The Mn–P complex (Mn_Ga–P_N) in GaN (charge +2, spin 1, about C3v symmetry, nucleus: Ga with 4 N at 1.92 to 2.04 Å, 3.25 Å from the atom with the most spin, mean of 6 alike) was studied in PBEsol on HSE06 geometries, where its nuclear quadrupole coupling constant (NQCC) of gallium-69 equals 26.8 MHz and its Voronoi spin population of the atom equals 0.006 electrons.
Within ωB97X-D3(BJ), gaseous SbH2(OSiMe3)⁺ (doublet, in loosely held pieces, cation of: dihydrido(trimethylsiloxo)antimony) is found to have a ZPVE of 3.501 eV.
Within HSE06 on r2SCAN geometries, an O atom (bonded to 3 Ga; to 3 Ga and 1 Zn without the defect; 2.89 Å from the defect) at an O vacancy (charge 0; the missing O was bonded to 2 Ga and 1 Zn; nearest metals Zn at 1.5 Å, Ga at 1.6 Å, Ga at 2.5 Å, Zn at 3.0 Å and Ga at 3.3 Å) in amorphous Ga-Zn-O with Ga:Zn = 1:1 (remark: such values missed their lab check; a learned potential made the glass; the sign means little, as η is near 1) is found to have a ¹⁷O QCC (C_Q) of 4.33 MHz.
An S atom (bonded to C, and to Hf of the surface) of intact adsorbed COS on hydroxylated monoclinic HfO₂(1̄11) surface (2.3 terminal OH/nm², 2.3 bridging OH/nm²) (adsorbed at an areal density of 0.76/nm²) was studied in r2SCAN ΔSCF on r2SCAN+rVV10 geometries (remark: not checked against measurements; at best metastable, as a reacted form is lower), where its S 2p3/2 core-electron binding energy shift (ΔCEBE) relative to S bound to C in an isolated COS molecule equals -3.47 eV, its initial-state contribution to the sulfur 2p3/2 chemical shift from sulfur bonded to carbon in COS vapour equals -1.31 eV and its final-state component ΔE_final of the S 2p3/2 shift from S bonded to C in COS gas equals -2.16 eV.
Within transition-state theory on r2SCAN+rVV10, the reaction Si-N + CH3OH → Si-OCH3 + H-N of one molecule with one Si-N bond in amorphous phase of Si₂N₂O (one representative 1.75 Å bond, attacked Si coordinated by 1 O and 3 N, leaving N by 3 Si at 87° and 134° to that bond) (remark: not checked against measurements; a learned potential made the glass; other bonds change too; includes the molecule's move from another atom, where it may react more easily; the attacked bond doesn't fully break; no tunnelling or back reaction) is found to have a log10 prefactor (s⁻¹, incl. ZPE term, 25 °C) of 15.1, an intrinsic rate constant at 400 °C with the molecule in place at the bond (log10 of the value in s⁻¹) of -12.6, a log10 prefactor (s⁻¹, incl. ZPE term, 400 °C) of 13.8, an intrinsic rate constant at 900 °C with the molecule in place at the bond (log10 of the value in s⁻¹) of -1.7 and a log10 prefactor (s⁻¹, incl. ZPE term, 900 °C) of 13.4.
Within DFT-r2SCAN, a Zn atom (bonded to 4 O; to 5 O without the defect; 3.30 Å from the defect) at an O vacancy (charge 0; the missing O was bonded to 1 In and 2 Zn; nearest metals Zn at 1.2 Å, In at 1.8 Å, Zn at 2.5 Å, Zn at 3.3 Å and Zn at 3.3 Å) in amorphous In-Ga-Zn oxide (In:Ga:Zn = 2:1:3) (remark: not checked against measurements; a learned potential made the glass; with the core hole its sign may differ) is found to have a ΔEB(Zn 1s, initial state) with respect to the pristine-film Zn average of -0.09 eV and a Zn 1s binding energy shift in the initial-state approximation, relative to the same atom without the defect of 0.14 eV.
Within rev-vdW-DF2, substitutional Sc at the Ni site 3.3 Å below the Ni/Si-terminated NiSi(010) surface (unit cell with b < a < c) (remark: metastable, as a structure with a displaced host atom lies over 1 eV lower) is found to have a Sc z-coordinate relative to the top atoms of the clean slab (positive towards vacuum) of -3.06 Å, an off-site displacement of Sc of 0.44 Å, a minimum Sc–Si interatomic distance of 2.53 Å, a minimum Sc–Ni interatomic distance of 2.62 Å, a QTAIM charge of Sc of 1.29 e and a Δr_max (host atoms) of 0.57 Å.
Within DFT-r2SCAN, HfO₂ in the polar orthorhombic Pca2_1 structure with Y replacing 6.25% and Gd replacing 6.25% of the cations, charge-balanced by vacancies on 3.12% of the O sites (fully relaxed, one Hf₂₈Y₂Gd₂O₆₂ SQS, uniform shift-across (SA) switching path through Pbcm, O passing through the cation planes) (remark: the same calculation in r2SCAN+rVV10 missed its lab check; real films switch at far lower fields) is found to have an intrinsic coercive field from the maximum slope of the switching path, forward of 23.7 MV/cm and a theoretical intrinsic coercivity from the steepest slope of the polarization-reversal path, backward of 30.6 MV/cm.
The Ca–Hf complex (Ca_La–Hf_Al) in rhombohedral perovskite LaAlO₃ (charge 0, atom: Hf with 6 O at 2.00 to 2.04 Å, part of the defect) was studied in PBEsol ΔSCF on r2SCAN geometries (remark: such values missed their lab check, which had only other elements; the frozen core may make Hf's shifts 10 to 20% too large), where its ΔEB(Hf 4f) relative to Hf_Al (q = +1) equals -0.14 eV.
a free-standing (101)-oriented anatase TiO₂ film (I41/amd, 6 cation layers thick) (2×1 cell, bare, 2 Ga and 1 V_O per 39 Å² cell with Ga substituted for Ti, dopants in the outermost cation layer) was studied in r2SCAN+rVV10 (remark: this method missed its lab check), where its Ga dopant segregation energy referenced to the mid-film position, negative for favorable segregation equals -0.358 eV per Ga.
the elementary step Mo(CO)₅* → Mo(CO)₄* + CO* on the Mo/N termination of β-Mo₂N(001) was studied in harmonic transition-state theory on rev-vdW-DF2 (remark: this method missed its lab check on barriers; a bond is so stretched that an adsorbate may be little more than its pieces; a ligand is bound by another atom than usual; only an estimate, as no saddle converged), where its 300 °C reverse rate constant per site at unit coverages, log10(k/s⁻¹) equals 11.0.
Within RPBE, a single Sn adatom at a close-packed step of W(110) is found to have an energy at the lower step edge relative to the terrace of -0.512 eV.